Simulation summary

Compound, Space group, Case, Functional, Remark, Result
AlCo2Zr2, Immm, "(010)-oriented surface, 10.4 Å film", PBEsol, -, calculated band gap 0.0 eV
Al5InAs3Sb3, P3m1, "Si(Sb) (site 3 of 3), 1 in 9", r2SCAN+rVV10, -, calculated widest gap near the Fermi level 0.461 eV; calculated gap between filled and empty levels 0.000 eV
HfZr2S3Se3, Cm, -, r2SCAN+D3(BJ), -, mean spacing of the layers 6.019 Å
La3CaTe4, P63/mmc, "Se(Te) (next to 3 Ca and 3 La), 3.12% Se", r2SCAN, -, density of states within about 0.4 eV of the Fermi level 0.582 states/eV per atom
BiLa2SbO8, I-4, -, PBEsol, -, electron effective mass 0.54 m_e
Sn5BaTe6, C2/m, -, r2SCAN, -, hole mass (harmonic mean over directions) 0.105 m_e
SnCu3, P63/mmc, "Au(Sn), 25% Au", r2SCAN+SOC, -, density of states within about 0.4 eV of the Fermi level 0.278 states/eV per atom
FeB-type titanium monosilicide, -, "Cd(Si), 1 in 16", PBEsol, -, density of states within about 0.4 eV of the Fermi level 0.471 states/eV per atom
VScO3, R-3, -, PBEsol+SOC, -, magnetic moment 0.4 μB/atom
Y5Ir4In, P4/mmm, -, PET-OMAD-S (machine-learned potential), -, volume 21 Å³/atom
Bi2Zr4Sb, I-42d, "P(Sb), 1 in 4", r2SCAN, -, density of states within about 0.4 eV of the Fermi level 0.690 states/eV per atom
HfNb6MoN8, Pmm2, "V substituting for Nb (site 3 of 6), 1 in 12", SevenNet-0 (machine-learned potential), -, substitution energy 0.7 eV
MnCaSb2, P4/nmm, "(101)-oriented surface, 11.9 Å film", r2SCAN, not the ground state; doubtful, work function 4.3 eV
Ga4N3P, Pmn21, "neutral N vacancy (site 2 of 2), 32-atom cell, from the pure elements", PET-OMat-S (machine-learned potential), -, formation energy 2.2 eV
AlCaSi, I41md, "(110)-oriented surface, 13.4 Å film", rVV10, -, work function 3.8 eV
hP12-tungsten diboride, -, "Ta(W), 1 in 16", PBEsol, -, density of states within about 0.4 eV of the Fermi level 0.263 states/eV per atom